First-principles data

* monoclinic HfO2 (P21/c), (100) surface, 10.0 Å film: sX-LDA VBM depth below vacuum 8.59 eV
* LaYS3 (P21/m), (110) surface, 10.6 Å film: HISS VBM depth below vacuum 6.83 eV
* TlCu3Se2, (100) film, about 14 Å thick, with S for the outermost Se: HSE06 VBM depth below vacuum 4.36 eV
* tetragonal LaAgO(100) surface (P4/nmm, #129), 6.0 Å film: LDA VBM depth below vacuum 2.74 eV